First-principles data

formula, space group, case, theory, remark, relative energy taking the Cm atomic ordering with 42% unlike-species pairs as zero [meV per atom]
monoclinic Ga2AlB2As5, Cm, "ordered, space group Cm, 50% unlike pairs", PBEsol, -, -0.032
monoclinic Pb8S5Se3, C2/m, "ordered, space group C2/m, 46% unlike pairs", HSE06, doubtful: it includes the strain energy of another functional's geometry, -0.842
monoclinic Si3GeC4, Cm, "ordered, space group Cm, 33% unlike pairs", PET-MAD-S 1.6 (machine-learned potential), -, 1.008
triclinic Ga5NPAs3, P1, "ordered, space group Cm, 37% unlike pairs", GFN1-xTB (tight binding), -, 3.354